DFT results

GFN1-xTB (tight binding) gives Al3InP4 (P-43m) (+1% uniaxial strain along [001]) a lowest optical phonon at the zone centre (negative if imaginary) of 78.80 cm⁻¹.
PBEsol gives CaGe3Se2S2 (P4/mmm) a lowest optical phonon at the zone centre (negative if imaginary) of -138.8 cm⁻¹.
PBEsol gives 2H-AgInO2 (P63/mmc) a lowest optical phonon at the zone centre (negative if imaginary) of 28.86 cm⁻¹.
PBEsol predicts that ordered Mg0.4Zn0.6S0.8Se0.2 (R3m, #160) has a lowest optical phonon at the zone centre (negative if imaginary) of 37.37 cm⁻¹, a mean electronic relative permittivity of 5.493 and a long-wavelength refractive index (mean over directions) of 2.344.
PBE predicts that ScPb2TaO6 (P4/mmm) has a lowest optical phonon at the zone centre (negative if imaginary) of -142.9 cm⁻¹.
PET-OMat-S (machine-learned potential) gives WNi2Cu (Fm-3m, #225) a lowest optical phonon at the zone centre (negative if imaginary) of 166.1 cm⁻¹.
PET-OMat-S (machine-learned potential) predicts that MnFeNi2P2 (Pmn2_1, #31) has a lowest optical phonon at the zone centre (negative if imaginary) of 102.5 cm⁻¹.
PBEsol gives Sr2H2ClBr (P4mm, #99) (+4.5% shear, axes [110] and [001]) a lowest optical phonon at the zone centre (negative if imaginary) of 89.96 cm⁻¹.
PBEsol predicts that Sc4BN5 (C2/m, #12) has a lowest optical phonon at the zone centre (negative if imaginary) of -602.5 cm⁻¹.
LDA gives ordered Zr0.5Ti0.5NI (Pmm2, #25) a lowest optical phonon at the zone centre (negative if imaginary) of 42.28 cm⁻¹.
CHGNet 0.3.0 (machine-learned potential) predicts that RhPt2 (P-3m1, #164) ((0001) plane strained biaxially by +1.5%) has a lowest optical phonon at the zone centre (negative if imaginary) of 42.51 cm⁻¹.
PBE+rVV10L gives SnPb3Se4 (Pm-3m, #221) a lowest optical phonon at the zone centre (negative if imaginary) of -38.76 cm⁻¹.
SevenNet-l3i5+D3(BJ) (machine-learned potential) predicts that a sheet of VS2 has a lowest optical phonon at the zone centre (negative if imaginary) of 193.4 cm⁻¹.
PBE gives HfZr2NbS8 (Pmm2, #25) a lowest optical phonon at the zone centre (negative if imaginary) of -103.0 cm⁻¹.
PET-MAD-S 1.6 (machine-learned potential) gives Sn3Ge3N8 (Pm) a lowest optical phonon at the zone centre (negative if imaginary) of 66.83 cm⁻¹.
PBEsol predicts that CsAgFCl (P4/mmm, #123) has a lowest optical phonon at the zone centre (negative if imaginary) of -152.4 cm⁻¹.
PBE gives hafnium(IV) silicate (F-43m, #216) (with the lattice vectors of TiSiO4) a lowest optical phonon at the zone centre (negative if imaginary) of -206.9 cm⁻¹, a mean electronic relative permittivity of 2.222, a long-wavelength refractive index (mean over directions) of 1.490 and a birefringence (extraordinary less ordinary index) of 0.000. When unstrained HfSiO4 (phase not stated) is measured, the electronic permittivity is 3.8.
PET-OMat-S (machine-learned potential) gives NbNi9Ga2 (P4/mmm, #123) a lowest optical phonon at the zone centre (negative if imaginary) of 101.1 cm⁻¹.
PET-OMat-S (machine-learned potential) gives ordered GeS0.25Se0.5Te0.25 (Cm, #8) a lowest optical phonon at the zone centre (negative if imaginary) of 47.21 cm⁻¹.
PET-OMAD-S (machine-learned potential) gives TaAg (P4/nmm, #129) (with the lattice vectors of ZrAg) a lowest optical phonon at the zone centre (negative if imaginary) of 91.17 cm⁻¹.
PET-MAD-S 1.6 (machine-learned potential) gives Ga6SbPS4 (C2/m) a lowest optical phonon at the zone centre (negative if imaginary) of -37.28 cm⁻¹.
PBEsol predicts that ordered Sc0.5In0.25Al0.25N (R-3m, #166) (uniaxial strain ∥ [0001]: -1%) has a lowest optical phonon at the zone centre (negative if imaginary) of 122.6 cm⁻¹, a mean electronic relative permittivity of 8.494, a long-wavelength refractive index (mean over directions) of 2.914 and a birefringence (extraordinary less ordinary index) of -0.056.
SevenNet-l3i5+D3(BJ) (machine-learned potential) gives Cs2AgGaCl6 (P-3m1) (+2.4% uniaxial strain along [0001], other dimensions held) a lowest optical phonon at the zone centre (negative if imaginary) of 24.96 cm⁻¹.
PET-OMat-S (machine-learned potential) predicts that BaMg2Bi2 (P-3m1) (-1.2% uniaxial strain along [0001]) has a lowest optical phonon at the zone centre (negative if imaginary) of 48.28 cm⁻¹.